First-principles data

When the initial uptake of tricarbonyl(trimethylenemethane)ruthenium after the inhibitor 3-hexyne (100 Pa; a layer with a one-molecule gap in each cell wherever it stays) on bare Ru(0001) versus amorphous HfO2 with 6.7 OH per nm² (precursor at 10 Pa) is calculated with transition-state theory on rev-vdW-DF2//r2SCAN+rVV10 (no better than guessing on published processes) (remark: this method missed its lab check on sticking probabilities; first steps on ideal surfaces, not a film's selectivity; one patch of a glass that a learned potential made; the limits are for a further step that takes 1 s or no time; this approach missed its lab check on selectivity; uptake on Ru(0001) is rough), the lower bound on log10 of the ratio of uptake rates, Ru(0001) to HfO2, at 150 °C is -2.8, the lower bound on log10 of the ratio of uptake rates, Ru(0001) to HfO2, at 250 °C is -2.2, the lower bound on log10 of the ratio of uptake rates, Ru(0001) to HfO2, at 350 °C is -1.8, the upper bound for the uptake rate on Ru(0001) relative to that on HfO2, as log10, at 150 °C is -0.4, the upper bound for the uptake rate on Ru(0001) relative to that on HfO2, as log10, at 250 °C is 0.2 and the upper bound for the uptake rate on Ru(0001) relative to that on HfO2, as log10, at 350 °C is 0.0.